Computed values

Compound	Space group	Case	Functional	Calculated electronic band gap [eV]
Lu3Sb2S	P-3m1, No. 164	with the lattice vectors of Sc3Sb2S	HISS	0.00